{"compound": "bare Cu(100) substrate", "system": "ordered monolayer of the sulfonic acid C12H26O3S (R-SO3H → RSO3* + ½ H2, R = dodecyl), molecular coverage 3.94 nm⁻², 1 per periodic cell", "method": "rev-vdW-DF2", "remark": "not checked against measurements", "monolayer formation energy per molecule from the uncoated substrate and the vapor (negative values favorable) [eV]": -2.25, "reaction energy per unit area relative to the uncoated surface and gas-phase molecules (negative = favorable) [eV/nm²]": -8.9, "substrate workfunction (WF) before SAM deposition [eV]": 4.82}
{"compound": "bare Mo(110) substrate", "system": "ordered monolayer of the phosphonic acid C6H7O3P (R-PO(OH)2 → RPO3H* + ½ H2, R = phenyl), molecular coverage 4.09 nm⁻², 2 per periodic cell", "method": "BEEF-vdW on rev-vdW-DF2 geometries", "remark": "not checked against measurements", "monolayer formation energy per molecule from the uncoated substrate and the vapor (negative values favorable) [eV]": -2.57, "substrate workfunction (WF) before SAM deposition [eV]": 4.79}
{"compound": "bare anatase TiO2(101)", "system": "ordered monolayer of the sulfonic acid C6H6O3S (R-SO3H → RSO3* + H*, R = phenyl, H* on a surface anion), 3.45 molecules per nm², 2 per cell", "method": "optB88-vdW on rev-vdW-DF2 geometries", "remark": "not checked against measurements", "monolayer formation energy per molecule from the uncoated substrate and the vapor (negative values favorable) [eV]": -2.21}
{"compound": "clean α-Al2O3(0001) surface", "system": "ordered monolayer of the phosphonic acid C11H25O4P (R-PO(OH)2 → RPO3H* + H*, R = 11-hydroxyundecyl, H* on a surface anion), molecular coverage 3.41 nm⁻², 2 per periodic cell", "method": "optB88-vdW on rev-vdW-DF2 geometries", "remark": "not checked against measurements; protons moved, so the layer isn't quite the equation's product; includes a rearrangement of the surface", "monolayer formation energy per molecule from the uncoated substrate and the vapor (negative values favorable) [eV]": -4.99}
{"compound": "bare monoclinic HfO2(-111)", "system": "ordered monolayer of the carboxylic acid C13H23F3O2 (R-COOH → RCOO* + H*, R = 12,12,12-trifluorododecyl, H* on a surface anion), 4.58 molecules per nm², 2 per cell", "method": "rev-vdW-DF2", "remark": "not checked against measurements", "monolayer formation energy per molecule from the uncoated substrate and the vapor (negative values favorable) [eV]": -2.75, "reaction energy per unit area relative to the uncoated surface and gas-phase molecules (negative = favorable) [eV/nm²]": -12.6}
{"compound": "bare W(110)", "system": "ordered monolayer of the thiol C6H5F9S (R-SH → RS* + ½ H2, R = 1H,1H,2H,2H-perfluorohexyl), 3.54 molecules per nm², 1 per cell", "method": "rev-vdW-DF2", "remark": "not checked against measurements", "monolayer formation energy per molecule from the uncoated substrate and the vapor (negative values favorable) [eV]": -2.74, "reaction energy per unit area relative to the uncoated surface and gas-phase molecules (negative = favorable) [eV/nm²]": -9.7, "substrate workfunction (WF) before SAM deposition [eV]": 5.11}
{"compound": "bare Co(0001) substrate", "system": "ordered monolayer of the phosphonic acid C12H27O3P (R-PO(OH)2 → RPO3* + H2, R = dodecyl), molecular coverage 4.76 nm⁻², 1 per periodic cell", "method": "BEEF-vdW on rev-vdW-DF2 geometries", "remark": "not checked against measurements", "monolayer formation energy per molecule from the uncoated substrate and the vapor (negative values favorable) [eV]": -1.62, "substrate workfunction (WF) before SAM deposition [eV]": 5.13}
{"compound": "SiO2(0001) (α-quartz, 9.7 geminal SiOH/nm²)", "system": "ordered monolayer of the silanetriol C12H25F3O3Si (O-H* + R-Si(OH)3 → O-Si(OH)2R* + H2O, R = 12,12,12-trifluorododecyl), molecular coverage 4.87 nm⁻², 1 per periodic cell", "method": "r2SCAN+rVV10 on rev-vdW-DF2 geometries", "remark": "not checked against measurements; the silanes aren't cross-linked; includes a rearrangement of the surface", "monolayer formation energy per molecule from the uncoated substrate and the vapor (negative values favorable) [eV]": -1.50}
{"compound": "bare TiN(100)", "system": "ordered monolayer of the sulfonic acid C12H26O3S (R-SO3H → RSO3* + ½ H2, R = dodecyl), 3.2 molecules per nm², 2 per cell", "method": "r2SCAN+rVV10 on rev-vdW-DF2 geometries", "remark": "not checked against measurements", "monolayer formation energy per molecule from the uncoated substrate and the vapor (negative values favorable) [eV]": -3.91, "substrate workfunction (WF) before SAM deposition [eV]": 2.79}
{"compound": "bare Ru(0001) substrate", "system": "ordered monolayer of the sulfonic acid C8H18O3S (R-SO3H → RSO3* + ½ H2, R = octyl), molecular coverage 4.54 nm⁻², 2 per periodic cell", "method": "r2SCAN+rVV10 on rev-vdW-DF2 geometries", "remark": "not checked against measurements", "monolayer formation energy per molecule from the uncoated substrate and the vapor (negative values favorable) [eV]": -2.75, "substrate workfunction (WF) before SAM deposition [eV]": 5.16}